Simulation summary

FePd6Zn5 (100) surface [C2/m, no. 12], film thickness 19.6 Å
functional: r²SCAN
work function: 4.72 eV

FePd5 [Cmmm], (010) surface, 5.7 Å film
functional: PET-OMat-S (machine-learned potential)
γ_surf: 1.47 J m-2

ZrTiSi (100) surface [P4/nmm, no. 129], film thickness 5.6 Å
functional: r²SCAN
average distance from each atom to its closest neighbor: 2.642 angstrom
extent of the slab's atomic coordinates along the surface normal: 3.921 angstrom
shortest interatomic distance: 2.592 angstrom

MgIrRhAl (110) surface [F-43m, no. 216], film thickness 8.5 Å
functional: r²SCAN
remark: doubtful
DOS within ~0.2 eV of E_F: 0.527 states/eV per atom